compound  space group  system  theory  remark  result
zinc telluride (ZnTe)  -  Ge atom occupying a Zn lattice site, lowest-energy structure taken separately for each charge  DD-r2SCAN  not checked against measurements  relaxation volume ΔV_rel of the 0 charge state 17.4 Å3; slope of the defect formation energy versus biaxial strain in the (001) plane (tensile positive) for charge state 0 -51 meV/%; strain coefficient of the formation energy for uniaxial stress along [110], tension positive, charge state q = 0 -25 meV/%
Sc-doped polar orthorhombic Hf0.75Zr0.25O2 (Pca2₁) with Sc on 12.5% of cation sites and charge-compensating vacancies on 3.12% of O sites  -  no applied stress, one SQS realization with cell contents Hf21Zr7Sc4O62  DFT-r2SCAN  not checked against measurements  B_VRH 207 GPa; G_VRH 91 GPa
O2* → 2 O* on Me-amd-precovered Ru(10-15) (2.4 Me-amd nm⁻²)  -  1.69 nm² cell, Me-amd: N,N'-dimethylacetamidinate  optB88-vdW//rev-vdW-DF2  the same calculation in rev-vdW-DF2 missed its lab check on clean surfaces' barriers; the clean surface's cell may differ in width  transition-state energy relative to that on the clean surface, both referenced to the gas phase 0.50 eV
polar orthorhombic (Pca21) HfO2 with Ba on 3.12% of the cation sites and W on 3.12% of the cation sites  -  stress-free, one quasi-random Hf30BaWO64 cell, uniform polarization reversal with oxygen crossing the cation planes, through Pbcm  HSE06 on r2SCAN+rVV10 geometries  not checked against measurements  switching barrier Eb 177.5 meV per formula unit
Nb2N  P-31m  Y migration by the vacancy mechanism, on Nb's site, paired with a vacancy of Nb  RPBE on r2SCAN geometries  not checked against measurements  binding energy of the solute–vacancy pair (positive values mean binding) 0.13 eV
indium(III) phosphide (InP)  No. 216  Sn on In's site at the P core of the 90° Shockley partial, Burgers vector 1/6⟨112⟩, line along ⟨110⟩, glide plane (111), core structure: glide set, with the double-period reconstruction, one defect per 16.7 Å of line  HSE06 on r2SCAN geometries  not checked against measurements  lowest-formation-energy charge state in the dislocation core, EF at midgap 1 e; thermodynamically stable defect charge state in bulk, midgap Fermi level 1 e
anatase titania  -  Al atom occupying a Ti lattice site, spin state with total moment 1 μB for defect charge 0 and 0 μB for defect charge -1  DFT-HSE06  the same atoms are lower as another defect; from an extrapolated curve; such barriers missed their lab check, and real ones can be far lower  Marcus activation energy for electron capture by the defect in charge state 0 0.44 eV
aqueous Si(OH)2F-OSi(OH)3 + H3PO4 reaction (Si–O cleavage, SiO2 cluster model)  -  4 extra explicit H2O, [etchant] = 1 M, associative pathway  ωB97M-V/SMD//B3LYP-D4  this method missed its lab check  ΔE‡_elec(gas) contribution to ΔG‡ (25 °C) -59.4 kJ/mol; contribution of implicit solvation to the free energy of activation at 25 °C 42.6 kJ/mol; vibrational zero-point term in the activation Gibbs energy at T = 25 °C 9.8 kJ/mol; ΔH‡_thermal (25 °C, excl. ZPE) -8.9 kJ/mol; entropic contribution (−TΔS‡) to the Gibbs free energy of activation at 25 °C 77.5 kJ/mol
4H-silicon carbide  No. 186  complex formed by a Be atom occupying a Si lattice site and a B atom occupying a C lattice site, 4H polytype, charge -2, spin 1/2, on the hexagonal site of Si and the quasi-cubic site of C, about Cs symmetry, nucleus: Be with 3 C at 1.85 Å and 1 B at 2.12 Å, part of the defect, 2.12 Å from the atom with the most spin  DFT-HSE06  -  PAW-sphere p spin population of the atom 0.072 electrons
Mo-for-Si substitution at the (011) twin boundary of MnP-structure NiSi  -  areal solute density 1.51 atoms/nm²  DFT-r2SCAN  not checked against measurements; the solute's site lies off the boundary plane  segregation energy from the same sort of site in bulk NiSi (negative if bound) at the most stable site -0.02 eV
a 5-layer stack of H-MoTe2 in AbA BcB AbA BcB CaC stacking  -  sites lettered from the bottom, anions in capitals  r2SCAN+rVV10  -  in-plane lattice parameter a constrained to the monolayer value 3.536 Å
clean m-ZrO2(-111)  -  C atom (bonded to 3 H and N; C-N 1.46 Å) of intact adsorbed Sn(NMe2)4, surface concentration Γ = 0.75 nm⁻²  r2SCAN ΔSCF on r2SCAN+rVV10 geometries  its lab check passed, but had no case like this  C 1s core-level binding energy (CLBE, from the surface's pre-adsorption vacuum level, aligned to one measured peak) 290.69 eV
gallium zinc oxide (amorphous, 1 Ga per 1 Zn)  -  Zn atom (bonded to 4 O; 3.36 Å from the defect) at an O vacancy holding one H (charge -1; as H on metal; the missing O was bonded to 2 Ga and 1 Zn; nearest metals Zn at 1.7 Å, Ga at 1.7 Å, Ga at 2.1 Å, Zn at 3.4 Å and Ga at 3.5 Å)  DFT-r2SCAN  not checked against measurements; a learned potential made the glass; metals trap two of the electrons; without the cell's charged background, about 0.2 eV higher per unit of positive charge; with the core hole its sign may differ  Zn 1s binding energy shift in the initial-state approximation, relative to the Zn mean in the pristine film -0.39 eV; defect-induced initial-state shift in the Zn 1s binding energy of the same atom -0.02 eV
gas-phase reaction MoO2Br2 + Si(NH2)4 → MoO2(NH2)Br + SiBr(NH2)3  -  second reactant: a molecular model of an amino group; surface modeled: silicon nitride  PW6B95-D3(BJ)//ωB97X-D3(BJ)  not checked against measurements; the pair has a much lower bound form, so the molecule may stay on the site instead  ΔH_rxn at 298 K 8.9 kJ/mol
In-Ga-Zn oxide (amorphous, 1:2:1 metal atomic ratio)  -  Zn atom (bonded to 4 O at 1.93 to 2.11 Å), melt-quench model no. 7, without defects  LAK on r2SCAN geometries  such values missed their lab check; a learned potential made the glass  ⁶⁷Zn quadrupole coupling C_Q (eQV_zz/h) 21.9 MHz
H-Si(100) surface (2×1, 1 H on each dimer atom)  -  etch step (*Si)2(*SiH)SiH + H2O2(g) → (*Si)2SiH(OH) + *SiH(OH) (H2O2 breaking the Si-Si dimer bond; biaxially strained by -2%), simulation cell of 1.14 nm²  r2SCAN+rVV10  its k-points omit Γ, so the gap may be too wide  theoretical thin-slab energy gap before the reaction step, taking surface states into account 1.66 eV; theoretical thin-slab band gap including surface states after the reaction step and removal of any gaseous product 1.61 eV
cubic rocksalt (B1) AlN with magnesium and vanadium substituting 8.33% and 4.17% of the cations, respectively  -  no applied stress, one SQS realization with cell contents Al42Mg4V2N48  DFT (LDA)  the same calculation in r2SCAN+rVV10 missed its lab check  relative energy with respect to the wurtzite phase 156.0 meV per formula unit
indium zinc oxide (amorphous, 5 In per 1 Zn)  -  O atom (bonded to 3 In and 1 Zn; 3.03 Å from the defect) at an O vacancy (charge +2; the missing O was bonded to 3 In and 1 Zn; nearest metals Zn at 1.3 Å, In at 2.3 Å, In at 2.4 Å, In at 2.9 Å and Zn at 3.2 Å)  HSE06 on r2SCAN geometries  such values missed their lab check; a learned potential made the glass; includes a lasting rearrangement of the glass  ¹⁷O QCC (C_Q) -1.54 MHz
reaction Mo(N(CH3)2)4* → Mo(CH3NCH2)(N(CH3)2)3* + H* on Mo(321) precovered with 3.0 N(CH3)2 per nm²  -  in-plane cell area 1.67 nm²  RPBE//rev-vdW-DF2  the reactant is unbound in this method, so this means little  energy barrier for the surface reaction from the adsorbed initial state 0.54 eV
decomposition step of surface-bound cyclic CCH(O)CH2CH2CCHCH2CH2 to cyclic CCH(O)CH2CH2CCHCHCH2 plus adsorbed H on Rh(100)  -  -  r2SCAN+rVV10//rev-vdW-DF2  the same calculation in rev-vdW-DF2 missed its lab check; the path may rise further; only an estimate, as no saddle converged  energy barrier for the surface reaction from the adsorbed initial state 0.26 eV
perovskite BaZrO3 with 1 Sc for Zr and 1 Ta for Zr in 8 formula units  -  lowest arrangement found, stress-free, space group P4/mmm  r2SCAN+rVV10  not checked against measurements; its symmetry isn't settled  O weight at the valence band maximum (VBM) 0.99; Zr contribution to the conduction band minimum 0.53; Ta contribution to the conduction band minimum 0.37; O contribution to the conduction band minimum 0.06
(001)-oriented polar orthorhombic Hf0.5Zr0.5O2 (space group Pca2_1) between short-circuited tantalum-terminated TaN(111) electrodes  -  8 cation planes thick, ordered alloy, rock-salt TaN strained to fit the film, abrupt single-domain model, polarization counted from cubic fluorite, with 1/2 H added for each outermost cation at its top interface, at the top electrode  PBEsol with a finer k-mesh on r2SCAN+rVV10 geometries  the same calculation in r2SCAN+rVV10 missed its lab check; an electrode reconstructed; includes any change in the interface's bonding  change in electron Schottky barrier height on polarization reversal (P away from minus toward the electrode) -0.12 eV
α-cristobalite SiO2(101) surface with 4.9 single silanol groups per nm²  -  band of the bend of OH bonded to Hf and Si (mixed with the Si-O stretch of OH bonded to Si; bend of OH bonded to Si; 2 modes per cell) at the reacting site before the step Hf-O-H* + Hf(NMe2)4 → Hf-O-Hf(NMe2)3* + HNMe2 (earlier: HfCl4 binds at O-H and loses Cl as HCl, then H2O replaces the grafted group's Cl with OH, releasing HCl (three times)), in-plane cell area of 1.6 nm²  rev-vdW-DF2  not checked against measurements  IIR per cell (E ⊥ surface) 15 km/mol
hydroxylated HfO2 (monoclinic) (-111), 2.3 terminal + 2.3 bridging OH/nm^2  -  reaction O-AlMeCl* + H2O → O-AlCl(OH)* + CH4 (co-reactant's ligand exchange; following O-H* + AlMe2Cl → O-AlMeCl* + CH4; the grafted Al is bonded to one O and one OH of the surface), A = 1.31 nm² per surface cell  transition-state theory on RPBE//r2SCAN+rVV10  r2SCAN+rVV10 missed its lab check on barriers; a higher saddle may lie on the way; a lower path may exist; the barrier may be largely the molecule's release from another site  log10 of the reaction rate per free site in s⁻¹ from the gas at 1 Torr and 300 °C -5.5; log10 of the reaction rate per free site in s⁻¹ from the gas at 1 Torr and 400 °C -4.4; log10 of the rate constant in s⁻¹ from the adsorbed state at 100 °C -6.8; log10 of the rate constant in s⁻¹ from the adsorbed state at 200 °C -2.6; log10 of the rate constant in s⁻¹ from the adsorbed state at 300 °C 0.1; log10 of the rate constant in s⁻¹ from the adsorbed state at 400 °C 2.0